First-principles data

Calculations on hydroxylated α-Al₂O₃(0001) (15.3 bridging OH per nm²) with adsorbed SnCl₄ (coverage 0.73 per nm², intact) with ωB97M-V//r2SCAN+rVV10 (remark: not checked against measurements; a bond of the surface opens) yield an adsorption energy (negative if bound) of -1.07 eV. With ωB97M-V//r2SCAN+rVV10, we obtain for XeF2 adsorbed on amorphous SiO2 with 4.1 OH per nm² (coverage 0.69 per nm², intact) (remark: the same calculation in r2SCAN+rVV10 missed its lab check; one small patch, and a learned potential made the glass; the surface is metastable, as it has a lower form; at best metastable, as a reacted form is lower in r2SCAN+rVV10) an adsorption energy (negative if bound) of -0.69 eV. With rev-vdW-DF2//r2SCAN+rVV10, we obtain for acetic acid adsorbed on Si(100)-(2×1), with one F on each dimer atom (coverage 0.85 per nm², intact) (remark: not checked against measurements; at best metastable, as a reacted form is lower in r2SCAN+rVV10) an adsorption energy (negative if bound) of -0.67 eV.